Simulation summary

crystal  case  theory  remark  result
trisilylamine adsorbed on bare rutile SnO2(110)  intact molecule, surface coverage 0.78 nm^-2  RPBE-D3//r2SCAN+rVV10  not checked against measurements; depends on the slab's thickness; at best metastable, as a reacted form is lower in r2SCAN+rVV10  adsorption energy, negative when adsorption is favourable -0.94 eV
C2H4 adsorbed on Ir(111) precovered with 9.7 Zn per nm²  1.03 nm² cell  rev-vdW-DF2  this method missed its lab check on clean surfaces  surface binding energy of the adsorbate, E$_{b}$ (negative if bound) -1.02 eV; change in adsorption energy relative to the clean surface (positive = weaker binding) 0.37 eV